Calculated properties

a shorted capacitor of polar (Pca21) Hf0.5Zr0.5O2 (111) between Ru(0001) electrodes (6 cation planes thick, ordered alloy, hcp Ru strained to fit the film, abrupt single-domain model, polarization counted from cubic fluorite, polarized from bottom to top, with one O vacancy just above cation plane 1 from the bottom (by its place in the cubic fluorite), on a site that is threefold in the bulk, one per 45 Å², neutral cell, planes counted from the interface that the polarization points away from) was studied in r2SCAN+rVV10 (remark: not checked against measurements), where its out-of-plane polar off-centering of cations relative to anions in cation plane 1 equals 0.00 Å, its out-of-plane polar off-centering of cations relative to anions in cation plane 2 equals 0.20 Å, its out-of-plane polar off-centering of cations relative to anions in cation plane 3 equals 0.19 Å, its out-of-plane polar off-centering of cations relative to anions in cation plane 4 equals 0.19 Å, its out-of-plane polar off-centering of cations relative to anions in cation plane 5 equals 0.19 Å and its out-of-plane polar off-centering of cations relative to anions in cation plane 6 equals 0.24 Å.